Mo₃Fe₃AlGe [Pm], under biaxial strain of +0.8% in the (010) plane; PET-OMat-S (machine-learned potential); cell volume per atom: 14.0 Å³/atom
Ge3Si [C2/m], -1% biaxial strain in the (001) plane; Tersoff (force field); frequency of the lowest Γ-point optical mode (negative values denote imaginary frequencies): 113.3 1/cm
Sc₂Ge₂Te₅ [P3̄m1]; rev-vdW-DF2; cell volume per atom: 28.5 Å³/atom
Sr2TiSnO6 [I4/m], +1.5% uniaxial strain along [001], other dimensions held; PET-MAD-S 1.6 (machine-learned potential); strain energy E_s: 2.634 meV atom⁻¹; σ_uniaxial (tensile > 0): 4.404 GPa
half-Heusler MnCoSb; revPBE; N(E) within ~0.2 eV of E_F: 0.594 states/eV per atom; ⟨v_F⟩: 3.266 10⁵ m/s; spin polarization near E_F: 84.37 %; highest spin magnetic moment among all atomic sites: 3.222 Bohr magnetons
Al₂AsSb [Cm], ordered Cm structure with 61% unlike-atom pairs; HSE06@PBE; calculated bandgap: 1.61 eV
HgPbO₃ [R32]; PBE; cell volume per atom: 15.3 Å³/atom
Co2Cu [I4/mcm]; PBE; N(E) within ~0.2 eV of E_F: 1.099 states/eV per atom; spin polarization near E_F: -71.23 %; highest spin magnetic moment among all atomic sites: 1.672 Bohr magnetons
NbSeS [P6̄m2]; PBE (remark: doubtful: it includes the strain energy of another functional's geometry); E_f: -0.93 eV atom⁻¹
NaFeO₂ (sodium ferrite) [R3̄m], antiferromagnetic order between adjacent (112̄0) planes; HSE06; highest spin magnetic moment among all atomic sites: 0.913 Bohr magnetons; vs experimental value: NaFeO2 (β, Pna21): ordered moment = 4.2 μB (for Fe, 290 K)
WMoSi₄ [C2/m], [100] axis strained uniaxially by -1%; PBEsol (remark: doubtful: the average over energy may be far from the value at the Fermi level itself, and can even change the other way); N(E) within ~0.2 eV of E_F: 0.083 states/eV per atom
SnSi3CGe3 [Cm], +2% uniaxial strain along [100], other dimensions held; GFN1-xTB (tight binding); strain energy E_s: 3.749 meV atom⁻¹; σ_uniaxial (tensile > 0): 2.932 GPa